Simulation summary

crystal	case	theory	remark	result
silicon dangling bond back-bonded to three oxygen atoms near the interface of SiO2 with Si0.75Ge0.25(001) coherently strained to Si	3.6 Å into the amorphous SiO2 from interface 2, total charge 0, reaction: Si• + H2S → Si-SH + H	r²SCAN	one path at one site in one model; not checked against measurements	activation energy of the forward reaction 0.15 eV; energy of the transition state relative to the final state 0.07 eV; ΔE = E_final − E_initial 0.07 eV
amorphous InGaZnO4 of low density (5.53 g/cm³)	O atom (bonded to 1 In, 1 Ga and 2 Zn; 3.28 Å from the defect) at an O vacancy with one H 2.7 Å away (charge -1; as H on metal; the missing O was bonded to 2 In and 1 Zn; the metals nearest to the vacant site are Zn at 1.7 Å, In at 1.7 Å, In at 2.3 Å, Zn at 3.2 Å and In at 3.3 Å)	r²SCAN	not checked against measurements; a learned potential made the glass; metals trap two of the electrons, and in HSE06 such forms are almost never as stable as charge +1; without the cell's charged background, about 0.2 eV higher per unit of positive charge; with the core hole its sign may differ	initial-state O 1s core-level binding energy shift relative to the O average in the defect-free film 0.45 eV; initial-state O 1s core-level binding energy shift relative to the same atom in the defect-free structure -0.24 eV